1. ScNi9Zn2 (#123): r2SCAN meta-GGA saturation magnetisation μ_0M_s 0.30 T, spin polarisation P(EF) -71 %
2. Ni5Pt6Sn (#71): r2SCAN meta-GGA saturation magnetisation μ_0M_s 0.40 T, spin polarisation P(EF) -64 %